Compound	Case	Theory	Remark	Result
crystalline Zr on top of HfO2, with 7 O/nm² at the interface	-	r2SCAN with HSE06 band edges	a learned potential made the glass; doubtful	hole barrier 4.308 eV
film of cubic MnSe (100) on tetragonal Ga2AsP (001) [zincblende (100)]	-	r2SCAN+rVV10	-	work of separation 1.17 J/m²; shortest distance across 2.58 Å; interface dipole -0.52 eV
P-6m2 MoP(0001) on F-43m ZnSe(110)	-	r2SCAN+rVV10 with HSE06 band edges	this method failed a lab check: a barrier's change between two metals on one substrate	electron barrier 0.51 eV; hole barrier 1.83 eV
R-3m SrCN2(01-12) on Pnnm PtO2(100)	-	r2SCAN+rVV10	-	work of separation 1.47 J/m²; shortest distance across 2.06 Å; interface dipole -3.24 eV
crystalline W3AlN4 on amorphous ZrO2	-	DFT (r2SCAN)	a learned potential made the glass; this method failed its lab check	effective work function 4.309 eV
AlGaAs (Al fraction 0.1875)–AlPSb (Sb fraction 0.375) heterointerface, coherently strained to (001)-oriented GaAs	-	HSE06+SOC	-	electron barrier from the first layer into the second -0.166 eV; hole barrier from the first layer into the second -0.070 eV; calculated first layer's gap 1.534 eV; calculated second layer's gap 1.298 eV
Ge-for-Ga/In substitution at the TiN(001)/In0.5Ga0.5As(001) heterointerface	1.44×10¹⁴/cm²	hybrid DFT (HSE06)	the Fermi level reaches a band edge; an idealized interface; the same calculation in r2SCAN failed its lab check on Si and Ge	electron barrier -0.34 eV; hole barrier 0.97 eV
Si (001) contacted by NiSi2, with interfacial Se	-	r2SCAN with HSE06 band edges	this method failed its lab check	electron barrier -0.05 eV; hole barrier 1.17 eV
N-terminated diamond (001) contacted by Hf	-	r2SCAN with HSE06 band edges	this method failed its lab check	electron barrier 4.12 eV; hole barrier 1.18 eV
W3Ti on top of SiO2	-	DFT (r2SCAN)	a learned potential made the glass	effective work function 3.909 eV; work function of the parted electrode 3.928 eV
GaN (0001) contacted by CaAl2	-	DFT (r2SCAN)	-	interface energy -0.39 J/m²
crystalline ScTiN2 on top of HfO2, with 7 O/nm² at the interface	-	r2SCAN with HSE06 band edges	a learned potential made the glass; doubtful	hole barrier 4.604 eV
cubic Ge (111) grown on rhombohedral Bi2Se3 (0001)	-	r2SCAN+rVV10 with HSE06 band edges	-	valence offset (film less substrate) 0.70 eV
I-42d MgGeAs2(110) on P63/mmc LaSeF(10-12)	-	r2SCAN+rVV10	-	work of separation 0.85 J/m²; shortest distance across 2.01 Å; interface dipole 1.61 eV
B-doped ZrSi(001)/Si(111) interface (B on Si site)	1.95×10¹⁴/cm²	hybrid DFT (HSE06)	a nearly equal site gives another shift; a lone dopant may differ; an idealized interface; the same calculation in r2SCAN failed its lab check	shift of the electron barrier (doped less clean) 0.58 eV
Zr0.8Ca0.2O1.8 in contact with GaN	-	DFT (r2SCAN)	a learned potential made the glass	insulator density 4.747 g/cm³; insulator's optical permittivity 4.110
hexagonal SrAs (10-10) grown on tetragonal GeO2 (110)	-	r2SCAN+rVV10 with HSE06 band edges	-	valence offset (film less substrate) 3.12 eV; conduction offset (film less substrate) -0.06 eV
CuTc on top of ZrO2	-	DFT (r2SCAN)	a learned potential made the glass; this method failed a lab check: effective work function on HfO₂	effective work function 4.115 eV
GaAs (001) contacted by MoSi2	-	r2SCAN with HSE06 band edges	this method failed a lab check: a barrier's change between two contacts on one III–V crystal; this method failed a lab check: a barrier's change between two nitrides or other such compounds on Si or Ge	electron barrier 0.72 eV; hole barrier 0.51 eV
BeTe (001) contacted by Ni2Ge	-	DFT (r2SCAN)	-	interface energy 1.38 J/m²
P6422 TaSi2(10-10) on P-1 Te3SeO8(001)	-	r2SCAN+rVV10	this method failed a lab check: work of separation	work of separation 2.40 J/m²
SnS2 on SbI3	-	r2SCAN+rVV10 with HSE06 band edges	-	electron barrier from the lower sheet into the upper -0.878 eV
crystalline W3VC4 on top of ZrO2	-	r2SCAN with HSE06 band edges	a learned potential made the glass; doubtful	hole barrier 3.848 eV
film of hexagonal MoN (11-20) on orthorhombic Ag2SO4 (001)	-	r2SCAN+rVV10	this method failed a lab check: work of separation	work of separation 1.97 J/m²